Simulation summary

Calculations on the (Mg_Si–Mg_Si) defect complex in 4H-SiC (4H polytype, charge 0, spin 2, on the hexagonal site of Si and the quasi-cubic site of Si, about C1 symmetry, nucleus: Mg with 4 C at 2.05 to 2.15 Å, part of the defect, 2.09 Å from the atom with the most spin) with DD-PBE0 on HSE06 geometries (remark: a state with opposed spins is lower; the ground state is unsure) yield an e²qQ/h for ²⁵Mg of -12.7 MHz and a site spin magnetisation (Voronoi-cell integration) of 0.077 electrons.
With PBEsol on r2SCAN geometries, we obtain for La migration by the vacancy mechanism in RuSi [Pm-3m] (on Si's site, paired with a vacancy of Si) (remark: not checked against measurements) an E_b(solute–vacancy), with E_b > 0 for attraction of 0.06 eV.
With DD-PBE0 on HSE06 geometries, we obtain for the (Li_Ga–In_Ga) defect complex in gallium nitride GaN (charge 0, spin 1, about C1 symmetry, nucleus: Li with 4 N at 1.91 to 2.26 Å, part of the defect, 2.26 Å from the atom with the most spin) a ⁷Li Fermi contact coupling A_iso of -7.89 MHz, a ⁷Li dipolar hyperfine coupling T (A∥ = a_iso + 2T) of -1.35 MHz, an e²qQ/h for ⁷Li of 0.37 MHz and a site spin magnetisation (Voronoi-cell integration) of 0.053 electrons.
With RPBE on rescaled r2SCAN geometries, we obtain for cleavage through a sheet of Hf on Co sites in the (111) plane of CoSi2 [Fm-3m] (fluorite-type structure, 2.05 Hf per nm² or 1 per 4 primitive cells of the plane, neutral cell, cut between atomic planes 1.53 Å apart, with Si outermost on both sides) (remark: not checked against measurements) a change in unrelaxed cleavage energy per Hf atom with respect to the pristine crystal of -0.65 eV, an ideal cleavage strength (rigid separation, estimated at the opening where the r2SCAN stress peaks) of 24.0 GPa and an estimated change in peak cohesive stress (σ_max − σ_max,pure)/σ_max,pure at the r2SCAN peak-traction opening of -4.6 %.
Calculations on the gas-phase silylation reaction Ta(CH3O)5 + Si2H6 → Ta(CH3O)4(SiH3) + SiH3OCH3 with ωB97M-V//ωB97X-D3(BJ) (remark: not checked against measurements) yield an activation enthalpy ΔH‡ at 298 K for the singlet pathway from isolated reactants of 75.1 kJ/mol.
Calculations on the reaction Si-CH3 + HBr → Si-Br + CH4 of one molecule with one Si-CH3 bond in amorphous carbon-doped silicon oxide (SiCOH) with a methyl/Si molar ratio of one third (represented by Si30C10O55H30) (at one 1.84 Å bond picked for a low transition state, with the attacked Si bonded to 3 O and 1 C, and the leaving C to 3 H and 1 Si at angles of 111°, 111° and 111° to the bond) with PBE0-D3(BJ) on r2SCAN+rVV10 geometries (remark: the same calculation in r2SCAN+rVV10 missed its lab check on reaction energies; the glass is a bond-switching model) yield a reaction energy (relative to the gas-phase molecule and pristine glass, by-product in the gas phase, negative if exothermic) of -0.97 eV.
With TASK on r2SCAN geometries, we obtain for In2O3 (Ia-3) with P on 3.12% of the In sites (9.5×10²⁰ cm⁻³) (periodic array of neutral dopants, site beside 6 O, at the undoped r2SCAN lattice, site symmetry 2, no spin-orbit coupling) (remark: not checked against measurements) a calculated bandgap of the undoped material of 2.672 eV.
With transition-state theory on r2SCAN+rVV10, we obtain for one Ne atom in a-Al3O3N (at one cell's bottleneck, in a ring of 5 Al, 1 N and 4 O atoms, centred 1.07 Å from the nearest atom of the undisturbed glass, closest contact Ne to Al 2.10 Å) (remark: not checked against measurements; a learned potential made the glass; bonds of the glass change; uncertain by an order of magnitude or more; a real film may be far more permeable) a cell-specific log10 permeability (mol/(m s Pa), dilute gas, T = 25 °C) of -65.5, a cell-specific log10 permeability (mol/(m s Pa), dilute gas, T = 200 °C) of -46.4 and a cell-specific log10 permeability (mol/(m s Pa), dilute gas, T = 400 °C) of -36.7.
Calculations on gas-phase ligand exchange between Ta(CH3)Cl4 and Al(CH3)3 to form Ta(CH3)2Cl3 and Al(CH3)2Cl with CCSD(T)//ωB97X-D3(BJ) (remark: not checked against measurements) yield a 298 K reaction enthalpy of -36.4 kJ/mol.
With PBEsol on HSE06 geometries, we obtain for the (Zr_Al–Mg_Al) defect complex in aluminum nitride AlN (charge -1, spin 1/2, about Cs symmetry, nucleus: Mg with 4 N at 2.00 to 2.07 Å, part of the defect, 2.94 Å from the atom with the most spin) an e²qQ/h for ²⁵Mg of 7.43 MHz and a site spin magnetisation (Voronoi-cell integration) of 0.023 electrons.
With hybrid DFT (HSE06), we obtain for C_O-H complex near the a-Al2O3/a-In3GaZn2O8 interface (0.3 Å into the amorphous Al2O3 from interface 1) (remark: one site in one model; its depth differs with its charge) a net spin moment of the cell at charge +1 of 0.00 Bohr magnetons.
With RPBE//rev-vdW-DF2, we obtain for CF3C(O)2CHC(CF3)O/Rh(100) (remark: the same calculation in rev-vdW-DF2 missed its lab check) a formation energy ΔE_f with respect to gaseous H2O, CH4, HF and H2 of 12.64 eV.
With DFT (r2SCAN), we obtain for Ge at a Σ = 5 (001) twist boundary in fcc Ir (substituting on the most compressed Ir site, one solute atom per 0.74 nm²) (remark: this method missed its lab check) an energy change on moving the solute from a substitutional site in bulk Ir to the segregation site of -0.04 eV.
With DFT (LDA), we obtain for Hf0.5Zr0.5O2:K (6.25 cat%) in the monoclinic P21/c phase with compensating V_O on 4.69% of sites (stress-free, one quasi-random Hf15Zr15K2O61 cell) (remark: not checked against measurements) a minimum pseudocubic lattice parameter of 5.065 Å, an intermediate-length cell edge in the pseudocubic setting of 5.176 Å and a longest pseudocubic axis of 5.254 Å.
Calculations on the (Ta_Hf–Sc_Hf) defect complex in monoclinic HfO2 (charge +1, spin 1/2, about C1 symmetry, nucleus: Sc with 7 O at 2.05 to 2.31 Å, part of the defect, 2.19 Å from the atom with the most spin) with PBEsol on HSE06 geometries yield a site spin magnetisation (Voronoi-cell integration) of -0.009 electrons.
Calculations on an O atom (neighbours Ga at 1.92 Å (which has 4 O), Ga at 1.97 Å (5 O), Ga at 1.98 Å (4 O), In at 2.43 Å (6 O)) in amorphous In-Ga-Zn oxide (In:Ga:Zn = 2:3:1) (defect-free, quenched sample 6, 1 eV broadening, energy scale calibrated to ZnO's measured peak) with r2SCAN with half a core hole (remark: not checked against measurements; a learned potential made the glass) yield a σ_peak (O K-edge absorption, 1st of 2 peaks) of 1.37 Mb and a peak absorption cross section at the oxygen K edge (2nd peak out of 2) of 1.25 Mb.
With hybrid DFT (HSE06), we obtain for the (Fe_Ga–C_O) defect complex in beta-Ga2O3 [C2/m] (charge +3, spin 2, on the Ga site with 6 O at a mean 2.00 Å and the O site with 3 Ga at a mean 1.87 Å, about Cs symmetry, nucleus: O with 3 Ga at 1.93 to 2.03 Å and 1 Fe at 1.97 Å, 1.97 Å from the atom with the most spin, mean of 2 alike) a ¹⁷O principal hyperfine coupling constant (smallest in magnitude) of -5.83 MHz, an intermediate-magnitude principal value of the ¹⁷O hyperfine tensor of -7.38 MHz, an oxygen-17 hyperfine interaction tensor eigenvalue farthest from zero of -11.3 MHz and a core contribution to the ¹⁷O Fermi contact term of 1.97 MHz.
Calculations on the (Mo_In–C_O) defect complex in bixbyite In2O3 (in its lowest form at each charge) with hybrid DFT (HSE06) (remark: not checked against measurements) yield a formation energy change ΔE_form at the VBM for defect charge +1 and a -1.5% hydrostatic change in cell volume of -31 meV, a formation energy change ΔE_form at the VBM for defect charge +1 and a +1.5% hydrostatic change in cell volume of 28 meV, a strain-induced change in formation energy of the defect in charge state +1 with the Fermi level at the valence band maximum, most favourable orientation, (001) biaxial strain of -2% of -23 meV, a strain-induced change in formation energy of the defect in charge state +1 with the Fermi level at the valence band maximum, most favourable orientation, (001) biaxial strain of +2% of 40 meV, a strain-induced shift in formation energy for the lowest-energy defect orientation, uniaxial stress along [110], -1% strain, q = +1, E_F = E_VBM of -26 meV and a strain-induced shift in formation energy for the lowest-energy defect orientation, uniaxial stress along [110], +1% strain, q = +1, E_F = E_VBM of -19 meV.
Calculations on a Zn atom (neighbours O at 2.09, 2.11, 2.13, 2.17 and 2.40 Å; H at 1.78 Å; nearest metal Zn at 2.78 Å; 1.78 Å from the defect) at interstitial H (charge -1; as H on metal; nearest metals Zn at 1.8 Å, In at 1.9 Å, In at 2.9 Å, In at 3.3 Å and In at 3.4 Å) in a-InGaZnO (In:Ga:Zn = 10:1:1) with HSE06 on r2SCAN geometries (remark: such values missed their lab check; a learned potential made the glass; the structure isn't a minimum in HSE06; usually not the lowest form at this charge; the sign means little, as η is near 1) yield an electric quadrupole interaction constant C_Q(⁶⁷Zn) of 9.3 MHz and an EFG asymmetry parameter η of 0.93.
Calculations on an O atom (bonded to 1 In and 3 Ga; 3.60 Å from the defect) at an O vacancy (charge +2; the missing O was bonded to 1 In and 2 Ga; nearest metals Ga at 2.2 Å, Ga at 2.4 Å, Ga at 2.8 Å, Ga at 2.8 Å and In at 2.9 Å) in amorphous In-Ga-O with In:Ga = 1:5 with HSE06 on r2SCAN geometries (remark: such values missed their lab check; a learned potential made the glass) yield a ¹⁷O C_Q of -1.84 MHz.
With r2SCAN+rVV10, we obtain for isolated Hf atom on substrate-free 1H-MoSe2 single layer with two side-by-side through-thickness Se divacancies (where it lands, in a periodic sheet of 77 atoms) a HOMO energy relative to the vacuum level on the atom's side of -5.06 eV and an ε_LUMO relative to E_vac on the atom's side of -4.62 eV.
Calculations on a substrate-free alpha-Al2O3 film (R-3c corundum) with (0001) orientation and 7 layers of cations (indexed on a 4.8 × 4.8 × 13.0 Å cell, 2×2 cell, bare, doped with 2 Ca for Al and 1 O vacancy per 78 Å² cell, dopants in the outermost cation layer) with r2SCAN+rVV10 (remark: not checked against measurements) yield a mean CN_eff(Ca) of 5.25, an average bond length around calcium of 2.426 Å, a ⟨q_Bader⟩ of Ca of 1.64 e, a nearest-neighbor Ca–Ca distance of 5.24 Å, a min. V_O–Ca spacing of 1.88 Å and a mean change of the bond vectors well away from the dopants of 0.01 Å.
With DFT-PBEsol, we obtain for Cl diffusion in fcc Cu along the Σ3 (111) symmetric tilt grain boundary with tilt axis [1-10] (remark: the same calculation in r2SCAN missed its lab check) an activation energy for diffusion along [1-10] (including any defect formation energy) of 1.53 eV, an activation energy for diffusion along [11-2] (including any defect formation energy) of 1.53 eV, a minimum activation energy over directions, referenced to bulk diffusion of -0.07 eV and a segregation-corrected activation energy difference, Q_gb + E_seg − Q_bulk (easiest direction) of -0.06 eV.
Calculations on a Pd_Mo center in 2H-MoTe2 with r2SCAN+rVV10 (remark: this charge state isn't settled) yield a nearest-neighbor Pd-Te distance (charge state 0) of 2.68 Å, an off-center displacement of Pd (charge state 0) of 0.07 Å, a nearest-neighbor Pd-Te distance (charge state -1) of 2.67 Å, an off-center displacement of Pd (charge state -1) of 0.10 Å, a nearest-neighbor Pd-Te distance (charge state -2) of 2.58 Å and an off-center displacement of Pd (charge state -2) of 0.74 Å.